Calculated properties

tungsten mononitride (WN) [Pm-3m], interstitial argon (Ar(i)) diffusion, at the highest saddle point of the 3D migration path, Ar with 6 N and 5 W neighbors and host N off-site, while at the energy minimum Ar displaces one N and sits on its site by r²SCAN -> shortest Ar-N distance 2.29 Å, shortest Ar-W distance 2.56 Å, distance of Ar from the nearest ideal N site (a vacated one) 1.47 Å
diamond cubic elemental silicon [Fd-3m], pair made of a silicon self-interstitial and zinc on a lattice site (Si(i)–Zn(Si)), net spin moment: 0 μB for charge +2, 1 μB for charge +1 by HSE06 (remark: it has rearranged away from the named sites) -> mass-weighted displacement ΔQ between the charge states (+2/+1) 0.29 amu^½ Å, largest displacement of an atom between the charge states (+2/+1) 0.01 Å
hexagonal La2O3 [P-3m1], Co on La's site, charge -2, spin 1, about C1 symmetry, nucleus: La with 7 O at 2.36 to 2.80 Å, 4.02 Å from the atom with the most spin, mean of 2 alike by DD-PBE0 on HSE06 geometries (remark: hardly checked against measurements for such a metal; the isotropic part lacks core polarization) -> isotropic ¹³⁹La hyperfine coupling a 3.59 MHz, axial ¹³⁹La hyperfine coupling b (A∥ = a + 2b) 0.46 MHz
the gas-phase abstraction SnCl2 + SiCl3 → SnCl + SiCl4 by ωB97M-V//ωB97X-D3(BJ) -> Eckart tunneling factor at the highest transition state (100 °C) 1, Eckart tunneling factor at the highest transition state (200 °C) 1, Eckart tunneling factor at the highest transition state (300 °C) 1, Eckart tunneling factor at the highest transition state (400 °C) 1
Si_W with an adjacent S vacancy in freestanding single-layer 2H-WS2 by r²SCAN+rVV10 (remark: such values missed their lab check) -> transition level above valence band (-1/-2) 2.50 eV, transition level below conduction band (-1/-2) -0.53 eV, transition level relative to the vacuum level (-1/-2) -3.45 eV
thermal ALD of Ni on Ni(111) from Ni(acac)2, then N2O, doses: 10 Pa for 2 s then 100 Pa for 10 s, with 5 s purges, acac: acetylacetonate by a mean-field microkinetic model on optB88-vdW//rev-vdW-DF2 (worse than guessing on published processes) (remark: this model missed its lab check; the model has no sink for the precursor's carbon, so any that stays limits growth) -> lowest temperature of the ALD window (scanned from 50 to 400 °C) 250 °C
MgZnSe2 [P-4m2], interstitial Pt, an ordered alloy by HSE06 -> distance from the Pt atom to its nearest neighbour, Se (charge +2) 2.56 Å, distance from the Pt atom to its nearest neighbour, Se (charge +1) 2.31 Å, distance from the Pt atom to its nearest neighbour, Zn (charge 0) 2.38 Å
Ge/Cu(111) (single adatom) by r²SCAN+rVV10 -> distance to the nearest Cu atom (at its lowest site) 2.37 Å, height above the clean surface's outermost atom (at its lowest site) 1.84 Å, Bader charge (at its lowest site) 0.18 e, magnitude of its Hirshfeld spin moment (at its lowest site) 0.00 μB, energy in the hcp hollow less that in the fcc hollow 0.049 eV
Zn_Hf defect near the interface between amorphous HfO2 and the amorphous In3GaZn2O8 beneath it, distance to interface 2 = 1.7 Å, in a-HfO2, O coordination number 6 by HSE06 (remark: one site in one model; a metastable level; not converged with the cell's size; this method missed its lab check) -> transition level above valence band of amorphous In3GaZn2O8 (-1/-2) 1.38 eV, transition level below conduction band of amorphous In3GaZn2O8 (-1/-2) 0.88 eV, transition level above valence band of amorphous HfO2 (-1/-2) 1.33 eV, transition level below conduction band of amorphous HfO2 (-1/-2) 4.22 eV
zinc-blende indium(III) arsenide [F-43m], nickel on the indium site (Ni(In)), neutral defect with 3 unpaired electrons, concentration 1 × 10²⁰ cm⁻³ by r²SCAN + T-matrix and Boltzmann transport (remark: this method missed its lab check; leaves out scattering by the defect's spin or reorientation; the change in the bonds probably reaches beyond the atoms calculated; the host's gap nearly or wholly closes in this functional) -> mean phonon-defect scattering rate from the force-constant change alone (0.5 THz) 0.091 ns⁻¹, mean phonon-defect scattering rate from the force-constant change alone (1 THz) 2.1 ns⁻¹, mean phonon-defect scattering rate from the force-constant change alone (1.5 THz) 23 ns⁻¹, mean phonon-defect scattering rate from the force-constant change alone (2 THz) 39 ns⁻¹
the reactant complex of the gas-phase ligand exchange Cu(P(CH3)3)(acac) + Zn(C2H5)2 → Cu(P(CH3)3)(C2H5) + Zn(C2H5)(acac), singlet; acac: acetylacetonate by PW6B95-D3(BJ)//ωB97X-D3(BJ) (remark: not checked against measurements) -> enthalpy at 298 K relative to the separated reactants -72.5 kJ/mol
wurtzite aluminium nitride, iron on the aluminum site (Fe(Al)), net spin moment: 4 μB for charge +1, 5 μB for charge 0 by HSE06 -> mass-weighted displacement ΔQ between the charge states (+1/0) 0.92 amu^½ Å, largest displacement of an atom between the charge states (+1/0) 0.10 Å
amorphous SiO2 with 4.1 OH/nm², band of the bend of OH bonded to Si (mixed with the motion of the slab's own bonds; the higher in wavenumber of 2 such; one mode per cell) at the reacting site before the step O-H* + SiMe3Cl → O-SiMe2Cl* + CH4, lateral cell size 1.5 nm² by GGA-PBEsol (remark: not checked against measurements; one small patch, and a learned potential made the glass; less sure, as it couples to atoms that were held; rough, from few k-points) -> infrared intensity (per cell, summed over both in-plane directions) 280 km/mol
Al(CH3)2 adsorbed on the Al-terminated Al3Ta(110) surface pre-covered by 17.2 F nm⁻², simulation cell of 1.4 nm² in the surface plane by rev-vdW-DF2 (remark: the surface itself rearranges; the layer rearranges into a lower form than its reference; may include a further rebuilding of the surface; the layer is metastable) -> longest Al-C bond length within the adsorbate 1.95 Å, C-H bond length within the adsorbate 1.10 Å
an NbOI2-type monolayer of NbOCl2, at +4% strain along the halogen-bridged axis with the other axis held, relaxed from a polar start by r²SCAN (remark: not checked against measurements) -> 2D stress along the metal-oxygen chain axis (positive if tensile) 0.26 N/m, 2D stress along the halogen-bridged axis (positive if tensile) 2.73 N/m
the aqueous oxidation of the Si-H bond of Si(OH)-H on an edge of a ten-atom cage cut from silicon and capped with H, as on a (100) face (a cluster model of silicon) by H2O2 with HF, 3 further explicit waters, etchant at 1 mol/L, its parts already together, multistep oxidation by PBE0-D3(BJ)/SMD//B3LYP-D4 (remark: this method missed its lab check) -> Gibbs energy barrier at 25 °C (largest rise from the reactants or any minimum reached first) 86.2 kJ/mol, log10 of the Eyring rate per bond in s⁻¹ (25 °C, 1 mol/L of preassociated etchant) -2.3
Ge(100)-(2×1), with one SH and one H on each dimer, and every SH on the same side of the row, reaction S-H* + AlMe3 → S-AlMe2* + CH4 (first ligand exchange), 1.28 nm² cell by HSE06-D3(BJ)//r²SCAN+rVV10 (remark: r2SCAN+rVV10 missed its lab check on barriers) -> activation barrier (from the adsorbed state) 0.59 eV, transition-state energy (relative to the separated reactants) -0.32 eV, reverse barrier (from the adsorbed products) 2.03 eV, overall barrier (largest rise from any state to a later one, desorption included) 0.59 eV
amorphous In-Ga oxide (In:Ga = 1:5), O atom (bonded to 3 Ga; 3.58 Å from the defect) at an O vacancy holding one H (charge -1; as H on metal; the missing O was bonded to 1 In and 2 Ga; nearest metals Ga at 1.7 Å, In at 1.9 Å, Ga at 2.1 Å, Ga at 3.1 Å and Ga at 3.6 Å) by HSE06 on r²SCAN geometries (remark: such values missed their lab check; a learned potential made the glass; metals trap two of the electrons, and in HSE06 such forms are almost never as stable as charge +1) -> quadrupole coupling C_Q of ¹⁷O 5.81 MHz
a-In–Ga–Zn–O with cation ratio In:Ga:Zn = 2:1:2, O atom (bonded to 2 In and 1 Zn; 2.71 Å from the defect) at an O vacancy (charge 0; the missing O was bonded to 3 In and 1 Zn; nearest metals In at 1.7 Å, Zn at 1.8 Å, In at 2.1 Å, In at 2.6 Å and Zn at 3.5 Å) by r²SCAN (remark: not checked against measurements; a learned potential made the glass; with the core hole its sign may differ) -> initial-state O 1s binding-energy shift (relative to its element's mean in the defect-free film) 0.14 eV, initial-state O 1s binding-energy shift (relative to the same atom without the defect) 0.30 eV
sinoite (disilicon dinitride oxide), iron on the silicon site (Fe(Si)), net spin moment: 5 μB for charge -1, 4 μB for charge -2 by HSE06 (remark: such values missed their lab check) -> relaxation energy (charge -1, from the geometry of charge -2) 0.79 eV, Huang Rhys factor (charge -1, from the geometry of charge -2) 13, effective phonon energy (charge -1, along the -1/-2 configuration coordinate) 47 meV, relaxation energy (charge -2, from the geometry of charge -1) 0.76 eV, Huang Rhys factor (charge -2, from the geometry of charge -1) 13, effective phonon energy (charge -2, along the -1/-2 configuration coordinate) 44 meV
Al(N(CH3)2)3 adsorbed on Al-terminated θ-CuAl2(001) precovered with 1.1 iPr-amd per nm², 1.83 nm² cell, iPr-amd: N,N'-diisopropylacetamidinate by rev-vdW-DF2 (remark: this method missed its lab check on clean surfaces; the surface itself rearranges) -> adsorption energy (negative if bound) -2.61 eV, change in adsorption energy from the clean surface (positive if weaker) 0.08 eV
monoclinic ZrO2 [P21/c], Cl on O's site next to Sc on Zr's site, charge +2, on the O site with 3 Zr at 2.05 to 2.16 Å, atom: O with 1 Cl at 1.73 Å, 2 Zr at 2.20 to 2.39 Å and 1 Sc at 2.34 Å, 1.7 Å from the defect by r²SCAN ΔSCF (remark: such values missed their lab check) -> core-level O 1s binding-energy shift (relative to the same site in the perfect crystal) 2.23 eV, core-level O 1s binding-energy shift (relative to the mean over O's sites in the perfect crystal) 2.01 eV, initial-state part of the O 1s shift (relative to the same site in the perfect crystal) 2.63 eV, final-state (screening) part of the O 1s shift (relative to the same site in the perfect crystal) -0.40 eV
titanium mononitride (TiN) [Fm-3m], freestanding 1.06 nm (100) film, 5-atomic-layer slab, ordered O adsorption on the top side at a coverage of 5.6 × 10¹⁴ atoms/cm² by r²SCAN (remark: partly reconstructed from the ideal cut) -> height of O above the film's highest atom 1.63 Å, shortest distance from adsorbed O to Ti 1.63 Å
beta-gallia [C2/m], selenium on the oxygen site (Se(O)), charge +1, spin 1/2, on the O site with 3 Ga at a mean 1.91 Å, about C1 symmetry, nucleus: Se with 3 Ga at 2.32 to 2.51 Å and 1 O at 2.56 Å, part of the defect and with the most spin by HSE06 (remark: this charge is never the stable one; the isotropic part lacks core polarization; in a test radical the isotropic part was over 25% off the all-electron value) -> principal ⁷⁷Se hyperfine value (smallest in size) -21.4 MHz, principal ⁷⁷Se hyperfine value (middle in size) -30.5 MHz, principal ⁷⁷Se hyperfine value (largest in size) 922 MHz
the aqueous equilibrium [MoO2(C2O4)(OH)(H2O)]⁻ + C2H2O4 ⇌ [MoO2(C2H2O4)(C2O4)(OH)]⁻ + H2O, ligand, in any protonation state: oxalate by r²SCAN-D4/SMD//B3LYP-D4 with 12 explicit outer waters (remark: not checked against measurements, and ωB97M-V/SMD's mean absolute error on binding constants is 2.5 log units) -> log10 of the equilibrium constant at 25 °C -3.2
reaction CoCp2* + H* → Co(Cp)* + CpH* on Co(0001) by r²SCAN+rVV10//rev-vdW-DF2 (remark: this method puts whole depositions too far uphill) -> reaction energy (each species adsorbed separately) -1.10 eV
clean alpha-Al2O3 (1-102), ordered monolayer of the sulfonic acid C12H26O3S (R-SO3H → RSO3* + H*, R = dodecyl, H* on a surface anion), 4.11 × 10¹⁴ molecules/cm², 1 per cell by rev-vdW-DF2 (remark: not checked against measurements) -> reaction energy per molecule (from the uncoated surface and the gas, negative if favourable) -4.24 eV, reaction energy per area (from the uncoated surface and the gas, negative if favourable) -17.4 eV/nm²
H2SO5-induced oxidation in water of the Ge–Si linkage in a GeH(SiH3)2–SiH3 cluster representing SiGe, 3 extra explicit H2O, preassociated etchant at 1 mol/L, concerted oxidation by LC-ωPBE-D3(BJ)/SMD//B3LYP-D4 (remark: this method missed its lab check; ωB97M-V's barriers for Ge and SiGe are far above those from measured etch rates) -> Gibbs energy barrier at 25 °C (largest rise from the reactants or any minimum reached first) 151.2 kJ/mol, log10 of the Eyring rate per bond in s⁻¹ (25 °C, 1 mol/L of preassociated etchant) -13.7
non-crystalline In-Ga oxide of metal composition In:Ga = 1:2, O atom (of a hydroxyl; neighbours Ga at 2.09 Å (which has 5 O), In at 2.23 Å (5 O), In at 2.35 Å (6 O); H at 1.007 Å; 1.01 Å from the defect) at interstitial H (charge +1; as a hydroxyl; nearest metals Ga at 2.3 Å, In at 2.4 Å, In at 2.6 Å, Ga at 2.7 Å and In at 2.9 Å) by LAK on r²SCAN geometries (remark: such values missed their lab check; a learned potential made the glass; the sign means little, as η is near 1) -> quadrupole coupling C_Q of ¹⁷O -3.26 MHz, field-gradient asymmetry η 0.73
wurtzite gallium(III) nitride [P63mc], pair made of a nitrogen monovacancy and phosphorus on the nitrogen site (V(N)–P(N)), net spin moment: 0 μB for charge +1, 1 μB for charge 0, metastable defect configuration for charge +1 by r²SCAN (remark: this method missed its lab check) -> transition level above valence band (+1/0) 2.05 eV, transition level below conduction band (+1/0) 0.32 eV
short-circuited metal-insulator-metal stack (metal: Cr(111), insulator: wurtzite AlN(0001)), tFE = 8 cation layers, Cr (bcc) strained to the FE, abrupt interfaces, single domain by PBEsol with a finer k-mesh on r²SCAN+rVV10 geometries (remark: the same calculation in r2SCAN+rVV10 missed its lab check; an electrode reconstructed; includes any change in the interface's bonding) -> change in the electron barrier on polarization switching (pointing away from the electrode minus toward it) -0.40 eV
Ga dangling bond back-bonded to three N atoms near the interface of SiO2 on the polar faces of Al0.25Ga0.75N, 0.6 Å into the Al0.25Ga0.75N from interface 1, the metal face, (0001), of Al0.25Ga0.75N against SiO2, total charge 0, reaction: among the atoms of Ga• + NH3, a step that breaks N-H and forms Ga-H by r²SCAN+rVV10 (remark: one path at one site in one model; a more direct path may be much lower; not checked against measurements) -> energy of the transition state relative to the neutral dangling bond alone and NH3 in the gas -0.16 eV